## monoclinic GeSi2O6 in C2, monoclinic
DFT-PBEsol results
computed band gap: 4.31 eV

## Zr2As2ClBr, sheet
DFT-r2SCAN results
remark: doubtful: it includes the strain energy of another functional's geometry
energy of formation: -1.23 eV per atom

## trigonal AlB2Sb2P in P3m1, trigonal
DFT-PBEsol results
density: 4.963 g/cm³
mean distance to the nearest neighbour: 2.266 Å
lattice constant a: 3.407 Å
lattice constant c: 21.50 Å
mean distance from the Sb site to its first shell of neighbours: 2.503 Å

## trigonal BaSrCd4As4 (barium strontium cadmium arsenide) in P-3m1, trigonal, 0.5 GPa
DFT-PBE results
computed band gap: 0.18 eV